First-principles data

At the HSE06-D3(BJ) on r²SCAN+rVV10 geometries level, R-stacked bilayer MoSe2 sliding from the AbA BcB to the AbA CaC configuration (with +1% biaxial strain applied, stacking notation starts at the bottom, capitals mark anions) (remark: not checked against measurements) shows a change in the electrostatic potential step (vacuum above minus below) of 99.0 mV and a switchable 2D polarization (half the magnitude of the change in the vertical dipole per area) of 0.438 pC/m.